Task: estimate the HSE06@PBE result for a two-dimensional structure of In₂TeSe in R3m (number of layers: 2).
Answer: calculated smallest direct gap 1.371 eV

Task: estimate the WC result for iron at the gallium position (next to 3 As and 1 P) in Ga₆P₃As₂Sb in P3m1 (with 5.56% iron) (remark: doubtful: the moment doesn't fit the electron count, so bands are partly filled on this k-mesh).
Answer: net spin moment of the cell 4.052 μB and largest spin moment on one atom 2.913 μB

Task: estimate the PBEsol result for SnGeSi in Cm.
Answer: energy of formation 0.08 eV/atom

Q: What does revTPSS give for Fe2Cu4PtNi in Amm2 (remark: doubtful: it includes the strain energy of another functional's geometry)?
A: The energy of mixing from Fe6PtNi and Cu6PtNi in the P-6m2 structure is 29.61 meV/atom.

Task: estimate the rSCAN result for SnGeTeSe in P1 (remark: doubtful: it includes the strain energy of another functional's geometry).
Answer: energy of formation -0.19 eV/atom

Task: estimate the PBE+D3(BJ) result for a sheet of rhombohedral Sb2Te3 in R-3m (1 layer).
Answer: cleavage energy 0.47 J/m2

Q: What does PBEsol give for the indium vanadium oxide InVO₃ in R3̄?
A: The energy of formation is -1.76 eV/atom.

Task: estimate the r2SCAN result for silicon at the bismuth position in BiTaN₂S in P6̄m2 (site fraction 1/6).
Answer: substitution energy -3.42 eV

Task: estimate the SevenNet-l3i5 (machine-learned potential) result for the aluminum indium gallium oxide AlInGa₂O₆ in Cm.
Answer: volume 11.4 Å³/atom

Task: estimate the vdW-DF result for the sodium lithium silver fluoride Na₂LiAg₂F₅ in Imm2.
Answer: energy of formation -2.31 eV/atom

Task: estimate the PBE result for the (112̄0) face of hafnium zirconium ruthenium antimonide HfZrRu₂Sb₂ in R3m (d_slab = 8.8 Å) (remark: doubtful: it includes the strain energy of another functional's geometry).
Answer: surface energy 1.45 J/m2

Task: estimate the SevenNet-0 (machine-learned potential) result for a neutral silicon-site vacancy in C40 CrSi₂ (27-site supercell, μ_Si at the Si-rich limit).
Answer: defect formation energy 0.80 eV

Q: What does SevenNet-l3i5+D3(BJ) (machine-learned potential) give for SnPtS₂Se₂ in Pm?
A: The volume is 21.2 Å³/atom.

Task: estimate the LDA result for the (101) surface of ThCr2Si2-type BaRh2As2 in I4/mmm (7.7 Å film).
Answer: work function 3.69 eV

Q: What does LDA give for arsenic at the phosphorus position (3-fold site) in Al₅BN₄P₂ in P3m1 (site fraction 1/8)?
A: The density of states within about 0.4 eV of the Fermi level is 0.107 states/eV per atom.

Task: estimate the rev-vdW-DF2 result for SnBiSbTe4 in R3m.
Answer: volume 33.4 Å³/atom